{"formula": "the reaction Al(CH3CH(CH2)CH3)3* + CuI* → Al(CH3CH(CH2)CH3)3I* + Cu* on Al/Cu-terminated θ-CuAl2(101)", "xc": "r2SCAN+rVV10//rev-vdW-DF2", "remark": "the same calculation in rev-vdW-DF2 missed its lab check; only an estimate, as no saddle converged", "E_act vs. separately adsorbed reactants [eV]": 0.44}
{"formula": "the reaction Rh(C2H4)2(acac)* + O* → Rh(CH3C(O)CHC(CH2)O)(C2H4)2* + OH* on Rh(100)", "case": "acac: acetylacetonate", "xc": "optB88-vdW//rev-vdW-DF2", "remark": "the same calculation in rev-vdW-DF2 missed its lab check", "E_act vs. separately adsorbed reactants [eV]": 1.00}